{"formula": "α-cristobalite SiO₂(101) surface with 4.9 single silanol groups per nm²", "case": "those unreacted O-H bonds that were held in place (5 per cell) around the step O-HfBr3* + H2S → O-HfBr2(SH)* + HBr (earlier: HfBr4 binds at O-H and loses Br as HBr), 1.6 nm² per periodic cell", "xc": "finite-field PBEsol", "remark": "not checked against measurements; the product may have lower forms; each bond is taken as a local mode", "summed infrared intensity of their stretches (after the step, field normal to the surface) [km/mol]": 190}